When a ferroelectric o-phase (Pca21) Hf0.5Zr0.5O2 (001) layer between two grounded W (111) contacts (8 cation planes thick, ordered alloy, bcc W strained to fit the film, abrupt single-domain model, polarization counted from cubic fluorite, planes counted from the interface that the polarization points away from) is calculated with r2SCAN+rVV10 (remark: not checked against measurements; the electrode is strained by up to 6.7%), the out-of-plane component of the cation–anion relative polar displacement for cation layer 2 is 0.31 Å, the out-of-plane component of the cation–anion relative polar displacement for cation layer 3 is 0.32 Å, the out-of-plane component of the cation–anion relative polar displacement for cation layer 4 is 0.33 Å, the out-of-plane component of the cation–anion relative polar displacement for cation layer 5 is 0.33 Å, the out-of-plane component of the cation–anion relative polar displacement for cation layer 6 is 0.34 Å and the out-of-plane component of the cation–anion relative polar displacement for cation layer 7 is 0.35 Å.

When a ferroelectric o-phase (Pca21) Hf0.5Zr0.5O2 (001) layer between two grounded Mo (110) contacts (10 cation planes thick, ordered alloy, bcc Mo strained to fit the film, abrupt single-domain model, polarization counted from cubic fluorite, planes counted from the interface that the polarization points away from) is calculated with r2SCAN+rVV10 (remark: not checked against measurements), the out-of-plane component of the cation–anion relative polar displacement for cation layer 2 is 0.27 Å, the out-of-plane component of the cation–anion relative polar displacement for cation layer 3 is 0.28 Å, the out-of-plane component of the cation–anion relative polar displacement for cation layer 4 is 0.28 Å, the out-of-plane component of the cation–anion relative polar displacement for cation layer 5 is 0.29 Å, the out-of-plane component of the cation–anion relative polar displacement for cation layer 6 is 0.29 Å and the out-of-plane component of the cation–anion relative polar displacement for cation layer 7 is 0.29 Å.